DFT results

## monoclinic La₃RuTe (space group C2/m, #12)
DFT-PBEsol results
density of states within about 0.2 eV of the Fermi energy: 0.619 states/eV per atom
Voigt–Reuss–Hill shear modulus: 23.25 GPa
Hill-averaged Young's modulus: 60.50 GPa
Poisson's ratio (Voigt–Reuss–Hill average): 0.301
longitudinal acoustic velocity (polycrystalline average): 3.300 km s⁻¹
polycrystalline shear wave velocity: 1.761 km s⁻¹

## ZrMoGe (space group Pnma), (100) surface, 7.0 Å film
DFT (LDA) results
density of states within about 0.2 eV of the Fermi energy: 0.727 states/eV per atom

## Ag3Cu (space group P4/nmm)
DFT-r2SCAN results
density of states within about 0.2 eV of the Fermi energy: 0.272 states/eV per atom

## tetragonal Fe₂Pd₃Au (space group P4/mmm, #123), (110) surface, 7.7 Å slab
DFT-HSE06 results
density of states within about 0.2 eV of the Fermi energy: 0.278 states/eV per atom
maximum local spin moment: 3.546 Bohr magnetons

## hexagonal Ti₄C₂SSe (space group P6̄m2, #187), (112̄0) surface, 6.4 Å slab
DFT-r2SCAN results
density of states within about 0.2 eV of the Fermi energy: 0.539 states/eV per atom

## Rh2ZnSn4 (space group R-3m), (10-11) surface, 11.1 Å film
r2SCAN-L results
remark: doubtful
density of states within about 0.2 eV of the Fermi energy: 0.548 states/eV per atom

## ScInAl, (112̄0)-cut slab, ≈14-Å-thick layer
DFT-PBEsol results
density of states within about 0.2 eV of the Fermi energy: 0.515 states/eV per atom

## hexagonal La₂Zn₆Ge₃ (space group P6̄2m, #189), (101̄0) surface, 6.6 Å slab
DFT-PBEsol results
remark: doubtful
density of states within about 0.2 eV of the Fermi energy: 0.398 states/eV per atom

## tetragonal Ta₅Mo₄Pt (space group P4/mmm, #123), (110) surface, 9.1 Å slab
r2SCAN+SOC results
remark: doubtful
density of states within about 0.2 eV of the Fermi energy: 0.674 states/eV per atom

## tetragonal AgSn₄Sb₅ (space group I4/mmm, #139), (100) surface, 8.5 Å slab
DFT (LDA) results
density of states within about 0.2 eV of the Fermi energy: 0.295 states/eV per atom

## monoclinic PdAuAg₄ (space group C2/m, #12), (100) surface, 4.3 Å slab
AM05 results
density of states within about 0.2 eV of the Fermi energy: 0.331 states/eV per atom

## tetragonal ZrRuPdGa (space group I4̄m2, #119), (100) surface, 8.4 Å slab
r2SCAN+D3(BJ)-ATM results
density of states within about 0.2 eV of the Fermi energy: 0.521 states/eV per atom

## NbCu2Zn3 (space group P4/mmm), (110) surface, 6.0 Å film
DFT-r2SCAN results
remark: doubtful
density of states within about 0.2 eV of the Fermi energy: 0.667 states/eV per atom

## monoclinic Si₃CSn₂ (space group Cm, #8)
DFT (LDA) results
density of states within about 0.2 eV of the Fermi energy: 0.082 states/eV per atom

## Fe2CoGe (space group F-43m)
DFT-r2SCAN results
density of states within about 0.2 eV of the Fermi energy: 0.662 states/eV per atom
average v_F: 3.664 10⁵ m/s
degree of spin polarisation around E_F: -38.43 %
maximum local spin moment: 2.851 Bohr magnetons

## CaLa2P (space group R-3m)
DFT-PBEsol results
density of states within about 0.2 eV of the Fermi energy: 1.317 states/eV per atom
average v_F: 1.970 10⁵ m/s
Voigt–Reuss–Hill shear modulus: 12.06 GPa
Hill-averaged Young's modulus: 31.24 GPa
elastic tensor component C11: 49.45 GPa
elastic tensor component C12: 14.94 GPa